Simulation summary

We ran DD-PBE0 on HSE06 geometries on Vac_La-Hf_La in hexagonal La₂O₃ (No. 164) (charge -1, spin 1/2, about C1 symmetry, nucleus: Hf with 6 O at 2.07 to 2.15 Å, part of the defect, 3.37 Å from the atom with the most spin) (remark: this charge is never the stable one; not fully relaxed; the isotropic part lacks core polarization) and found that its ¹⁷⁷Hf Fermi contact hyperfine interaction is -12.8 MHz and its dipolar ¹⁷⁷Hf hyperfine coupling constant T (A∥ = a_iso + 2T) is 0.83 MHz.